Calculated properties

| Compound | Symmetry | Case | Theory | Remark | Density of states within about 0.4 eV of the Fermi level [states/eV per atom] |
|---|---|---|---|---|---|
| TiMoS4 | P-6m2 | - | DFT (LDA) | doubtful | 0.225 |
| TiNiSi2 | P4/mmm | - | DFT-PBEsol | - | 0.529 |
| B2 AgLi | - | - | DFT (LDA) | - | 0.274 |
| B2 IrAl | Pm-3m | V_Ir^0, 32-site supercell | rev-vdW-DF2 | doubtful | 0.198 |